## CHF3 adsorbed on β-Si3N4(0001) with 6.0 OH and 6.0 NH per nm², coverage 0.67 per nm², intact
r²SCAN+rVV10 results
remark: the surface is metastable, as it has a lower form
d_min(F_ads···H_surf), nonbonded: 2.34 Å
largest change in C-F bond length on adsorption: 0.014 Å
largest change in C-H bond length on adsorption: -0.003 Å